Calculated properties

rev-vdW-DF2 (on a learned potential's structures, which DFT didn't relax again where its forces were small, with any size correction from that potential's own relaxations) run on LiLuO2 in I41/amd, ion: Li, by: vacancy, directions: 3 finished: E_m (Li vacancy, 3D) = 0.61 eV
r2SCAN (on a learned potential's structures, which DFT didn't relax again where its forces were small, with any size correction from that potential's own relaxations) run on LiCl·H2O in Imma, ion: Li, by: vacancy, directions: 3 finished: E_m (Li vacancy, 3D) = 0.17 eV
rev-vdW-DF2 (on a learned potential's structures, which DFT didn't relax again where its forces were small, with any size correction from that potential's own relaxations) run on LiScO2 in #141, ion: Li, by: vacancy, directions: 3 finished: E_m (Li vacancy, 3D) = 0.79 eV
r2SCAN (on a learned potential's structures, which DFT didn't relax again where its forces were small, with any size correction from that potential's own relaxations) run on Li3BN2 in I41/amd finished: E_m (Li vacancy, 3D) = 0.41 eV
r2SCAN (on a learned potential's structures, which DFT didn't relax again where its forces were small, with any size correction from that potential's own relaxations) run on alpha-Li3N, ion: Li, by: vacancy, directions: 3 finished: E_m (Li vacancy, 3D) = 0.65 eV
r2SCAN+rVV10 (on a learned potential's structures, which DFT didn't relax again where its forces were small, with any size correction from that potential's own relaxations) run on Li2NH in #63, ion: Li, by: vacancy, directions: 3 finished: E_m (Li vacancy, 3D) = 0.50 eV